At the ωB97M(2) with measured sublimation enthalpies level, the overall reaction Mo(PF$_{3}$)$_{6}$(g) + 18 CH$_{3}$CH$_{2}$OH(g) → Mo(s) + 18 CH$_{3}$CHO(g) + 6 PH$_{3}$(g) + 18 HF(g) (remark: the same calculation in ωB97M-V missed its lab check) shows a ΔH_298K for the reaction of 24.85 eV.

At the DD-r2SCAN level, C$_\text{i}$ in 4H-SiC in P6$_{3}$mc, hexagonal (net spin moment: 1 μB for charge +1, 2 μB for charge 0) (remark: the spin is unsure) shows an ε(+1/0) − E$_{v}$ of 1.60 eV and a donor ionization energy (+1/0) of 1.90 eV.

At the r²SCAN level, monoclinic (P21/c) HfO2 with Co on 3.12% of the cation sites and compensating vacancies on 1.56% of the O sites (stress-free, one quasi-random Hf31CoO63 cell) shows an average clamped static dielectric constant of 17.4, a lowest eigenvalue of the clamped static dielectric tensor of 14.6, a middle eigenvalue of the static dielectric tensor at fixed strain of 18.2 and a largest principal static ε$_{r}$ at constant strain of 19.5.

At the r2SCAN+rVV10 level, the etch step (*Ge)2(*GeF)SiF + HF(g) → (*Ge)(*GeF)SiF2 + *GeH (HF breaking the Si-Ge back bond; Ge in place of three of the site's Si neighbours) on Si(100)-(2×1), with one F on each dimer atom (1.18 nm² cell) shows a change in outward dipole moment per cell from the initial surface to the transition state of 0.07 e Å, a net charge on the reacting Ge atom at the transition state from Hirshfeld population analysis of -0.07 e, a net charge on the reacting Si atom at the transition state from Hirshfeld population analysis of 0.27 e, a net charge on the reacting F atom at the transition state from Hirshfeld population analysis of -0.05 e, a net charge on the reacting H atom at the transition state from Hirshfeld population analysis of 0.10 e and a shift in the cell's outward dipole moment in the adsorbed-product state, referenced to the surface before the step of -0.02 e Å.

According to PBEsol on HSE06 geometries, the V$_\text{O}$-V$_\text{O}$ complex in hafnium zirconium oxide (HfZrO$_{4}$) in Pc, monoclinic (polar orthorhombic phase, Hf and Zr in alternate (001) planes, charge +1, spin 1/2, on the O site with 1 Hf and 2 Zr at a mean 2.11 Å and the O site with 2 Hf and 2 Zr at a mean 2.19 Å, about C1 symmetry, nucleus: O with 2 Hf at 2.06 to 2.11 Å and 1 Zr at 2.11 Å, 3.29 Å from the atom with the most spin) has a Fermi contact hyperfine coupling a$_{iso}$ of ¹⁷O of -4.52 MHz, a uniaxial hyperfine constant b of the oxygen-17 nucleus (A∥ = a + 2b) of -3.45 MHz, a ¹⁷O quadrupolar coupling constant C$_{Q}$ of 0.93 MHz and a ∫(ρ↑ − ρ↓) dV over the atom's Voronoi cell of 0.039 electrons.

At the rev-vdW-DF2 level, solid B3N3H12 (SMILES [BH2-]1[NH2+][BH2-][NH2+][BH2-][NH2+]1) (molecular crystal, space group Pbcm, 4 formula units per primitive cell) (remark: this method missed its lab check on differences between like compounds) shows a Δ_subE_ZPE of -4.5 kJ/mol.

According to transition-state theory on optB88-vdW//r2SCAN+rVV10 (no better than guessing on published processes), the initial uptake of tricarbonyl(trimethylenemethane)ruthenium after the inhibitor acetic acid (100 Pa; a full layer wherever it stays) on wurtzite CoO(0001) with 5.7 bridging OH per nm² (a model of cobalt's native oxide) versus amorphous SiO2 with 4.1 OH per nm² (gas-phase precursor at a pressure of 10 Pa) (remark: r2SCAN+rVV10 missed its lab check on sticking probabilities; first steps on ideal surfaces, not a film's selectivity; one patch of a glass that a learned potential made; the limits are for a further step that takes 1 s or no time; the reference surface relaxed to a lower form; the slab has a lower form; this approach missed its lab check on selectivity; this method nearly closes the oxide's gap; uptake on SiO2 may be too high; uptake on oxidised Co may be too high) has a lower limit of the base-10 logarithm of the rate of uptake on oxidised Co relative to that on SiO$_{2}$ at 150 °C of -6.6 and an upper limit of log10 of the uptake rate on oxidised Co over that on SiO$_{2}$ at 150 °C of -5.0.

At the one-shot HSE06 on r2SCAN+rVV10 orbitals and geometries level, a free-standing (011) film of 5 cation layers cut from polar orthorhombic (Pmn21) HfO2 (indexed on a 3.4 × 5.1 × 3.8 Å cell, 1×2 cell, with 1 × (O²⁻ added on the positive face and O²⁻ taken off on the negative face) per 87 Å² cell) (remark: this method missed its lab check; it may have no barrier to the lower form; only metastable; the k-mesh can miss a band edge) shows a bulk-referenced ionization potential of the positively polarized surface of 8.13 eV and an ionization energy from the bulk VBM at the negative polar surface of 8.67 eV.

According to PBE0-D3(BJ)//ωB97X-D3(BJ), gaseous Si(SiH3)F2 (name: difluoro(silyl)silicon) (remark: not checked against measurements) has an ionization energy without geometry relaxation of 8.63 eV, a vertical electron affinity EA_v of 1.21 eV, an electron affinity (adiabatic) of 1.86 eV and an anion VDE of 2.37 eV.

According to r2SCAN+rVV10, C$_\text{i}$ in rhombohedral Sb$_{2}$Te$_{3}$ in R-3m, rhombohedral has a Bader charge on C for defect charge state q = -2 of -1.34 e.

At the RPBE on r2SCAN+rVV10 geometries level, a polar Pca2_1 Hf$_{0.5}$Zr$_{0.5}$O$_{2}$(001) slab between the W faces of two WN(0001) electrodes shorted together (thickness = 8 cation planes, ordered alloy configuration, misfit strain applied to the NiAs-type WN electrodes, abrupt interfaces and a single domain assumed, polarization w.r.t. nonpolar cubic fluorite) (remark: the same calculation in HSE06 missed its lab check; the electrode is strained by up to 7.2%) shows an E$_{C}$ − E$_{F}$ at the interface that the polarisation points away from of 1.93 eV, an electron injection barrier at the electrode to which the polarization points of 1.89 eV, an E$_{F}$ − E$_{V}$ at the interface that the polarisation points away from of 2.24 eV and a depth of the valence-band maximum below the electrode Fermi level (P toward the interface) of 2.28 eV.

At the r2SCAN + Boltzmann transport with a constant mean free path level, the Ca-Ni-Sn compound CaNi$_{4}$Sn$_{2}$ in I4/mcm, tetragonal (cell and coordinates from the r²SCAN meta-GGA) (remark: this method missed its lab check; so anisotropic that a polycrystal's value can lie far from the mean) shows an ordinary R$_{H}$ (B ∥ a, B → 0, 295 K) of -2.29 ×10⁻¹⁰ m³/C, an ordinary part of the weak-field Hall coefficient at 295 K for H//c (R$_{H}$ < 0 if electron-like) of -3.68 ×10⁻¹⁰ m³/C and a 295 K ordinary Hall coeff. (low field, avg. over directions, − for electrons, + for holes) of -2.75 ×10⁻¹⁰ m³/C.